Within r2SCAN, CaMnHf₂Se₆ in P1̄ is found to have a maximum local magnetic moment of 4.17 Bohr magnetons, a saturation magnetization of 0.00 T and a magnetic energy difference ΔE = E_other − E_FM (lowest-energy other order) of -75 meV per magnetic atom.

Within r2SCAN, Y₂Cr₃Sn₅ in Pmma is found to have a maximum local magnetic moment of 3.02 Bohr magnetons, a saturation magnetization of 0.00 T and a Fermi-level spin polarization magnitude of 0.00 %.

Ba₃B₂ in C2/m was studied in r2SCAN, where its maximum local magnetic moment equals 0.05 Bohr magnetons, its saturation magnetization equals 0.01 T and its Fermi-level spin polarization magnitude equals 1 %.

Cs₄Pb₂CoMnF₁₂ in C2 was studied in r2SCAN, where its maximum local magnetic moment equals 4.18 Bohr magnetons, its saturation magnetization equals 0.00 T and its magnetic energy difference ΔE = E_other − E_FM (lowest-energy other order) equals -18 meV per magnetic atom.

Cu₃WSe₅ in C2 was studied in r2SCAN+rVV10, where its maximum local magnetic moment equals 0.23 Bohr magnetons, its saturation magnetization equals 0.00 T and its magnetic energy difference ΔE = E_other − E_FM (lowest-energy other order) equals -18 meV per magnetic atom.

GdScB₄ in P6/mmm was studied in r2SCAN, where its maximum local magnetic moment equals 7.10 Bohr magnetons, its saturation magnetization equals 1.28 T, its Fermi-level spin polarization magnitude equals 12 % and its magnetic energy difference ΔE = E_other − E_FM (lowest-energy other order) equals 5.2 meV per magnetic atom.

Ni₂SnO₅ in P3̄m1 was studied in r2SCAN+U+rVV10 (remark: the magnetic order is undecided), where its maximum local magnetic moment equals 1.32 Bohr magnetons, its saturation magnetization equals 0.26 T, its Fermi-level spin polarization magnitude equals 100 % and its magnetic energy difference ΔE = E_other − E_FM (lowest-energy other order) equals 1 meV per magnetic atom.

Fe₈B₁₅C in P1 was studied in r2SCAN, where its maximum local magnetic moment equals 0.67 Bohr magnetons, its saturation magnetization equals 0.00 T, its Fermi-level spin polarization magnitude equals 0.00 % and its magnetic energy difference ΔE = E_other − E_FM (lowest-energy other order) equals -6 meV per magnetic atom.